DFT results

## Zn2NF (Fddd)
r²SCANh results
computed band gap: 1.39 eV
expt.: Zn2NF (phase not stated): band gap 2.8 eV

## LaYAgZn (No. 216), (110) slab, film 7.7 angstroms in thickness
DFT (r2SCAN) results
computed band gap: 0.00 eV